Computed values

crystal; method; remark; sample-to-sample standard deviation of the ε(+1/-1) charge transition level, each charge state at its most stable site [eV]
hydrogen interstitial (H_i) in a-In-Al-Zn-O with In:Al:Zn = 3:1:2; HSE; "a learned potential made the glass; not checked against measurements; the RPA puts such levels lower in energy; some of its traps are shallow in r2SCAN, and may ionise in a larger cell"; 0.09